DFT-r2SCAN gives monoclinic Pt3ZnB in C2/m, no. 12 an absolute value of the nuclear quadrupole coupling constant of boron of 0.255 MHz and a frequency of the uppermost B NQR line of 0.130 MHz. DFT-r2SCAN gives hexagonal ScTiNi4Ga2 in P-6m2, no. 187 an absolute value of the nuclear quadrupole coupling constant of titanium of 20.1 MHz, a frequency of the uppermost Ti NQR line of 4.32 MHz, a V_zz at the Ga nucleus of 11.5 ×10²¹ V/m², an asymmetry parameter of the electric field gradient at Ga of 0.00, an absolute value of the nuclear quadrupole coupling constant of gallium of 47.3 MHz and a frequency of the uppermost Ga NQR line of 23.7 MHz. DFT-r2SCAN gives tetragonal Sr2Ni4GeSb3 in P-4m2, no. 115 an absolute value of the nuclear quadrupole coupling constant of germanium of 52.6 MHz and a frequency of the uppermost Ge NQR line of 8.77 MHz. r2SCAN+rVV10 gives tetragonal BaAu2BiSb in P4/nmm, no. 129 an absolute value of the nuclear quadrupole coupling constant of bismuth of 513 MHz, a frequency of the uppermost Bi NQR line of 85.5 MHz, a V_zz at the Sb nucleus of 2.39 ×10²¹ V/m², an asymmetry parameter of the electric field gradient at Sb of 0.00, an absolute value of the nuclear quadrupole coupling constant of antimony of 31.3 MHz and a frequency of the uppermost Sb NQR line of 9.40 MHz. DFT-r2SCAN gives tetragonal SrCa2SnO in P4/mmm, no. 123 an absolute value of the nuclear quadrupole coupling constant of oxygen of 1.18 MHz and a frequency of the uppermost O NQR line of 0.355 MHz. r2SCAN+U gives Sr3CuNb2O9 in C2/m an absolute value of the nuclear quadrupole coupling constant of niobium of 12.7 MHz and a frequency of the uppermost Nb NQR line of 2.09 MHz. DFT-r2SCAN predicts that tetragonal MnCo4Ge6 in I-42m, no. 121 has an absolute value of the nuclear quadrupole coupling constant of cobalt of 27.3 MHz and a frequency of the uppermost Co NQR line of 5.82 MHz. DFT-r2SCAN predicts that tetragonal Li2Mn2As2H in I4/mmm, no. 139 has an absolute value of the nuclear quadrupole coupling constant of manganese of 27.7 MHz, a frequency of the uppermost Mn NQR line of 8.29 MHz, a V_zz at the As nucleus of -5.95 ×10²¹ V/m², an asymmetry parameter of the electric field gradient at As of 0.00, an absolute value of the nuclear quadrupole coupling constant of arsenic of 44.7 MHz and a frequency of the uppermost As NQR line of 22.4 MHz.